p(2×2) asymmetric-dimer phase of clean Si0.5Ge0.5(100), F atom (bonded to Si of the surface) of reacted NF3 (split into FN (on Ge and Si), F (on Si) and F (on Ge)), at a coverage of 0.82/nm²
functional: r2SCAN ΔSCF on r2SCAN+rVV10 geometries
remark: one random arrangement of the alloy; other products may be lower
core-level F 1s binding energy (from the vacuum level of the adsorbate-free surface, calibrated to one measured line): 690.35 eV

non-crystalline In–Ga–Zn oxide with [In]:[Ga]:[Zn] = 2:3:1, O atom (bonded to 2 In and 2 Ga; 3.51 Å from the defect) at interstitial H (charge +1; as a hydroxyl; nearest metals Ga at 2.5 Å, Ga at 2.6 Å, Ga at 2.6 Å, Zn at 2.7 Å and In at 2.8 Å)
functional: HSE06 on r2SCAN geometries
remark: such values missed their lab check; a learned potential made the glass
quadrupole coupling C_Q of ¹⁷O: -2.34 MHz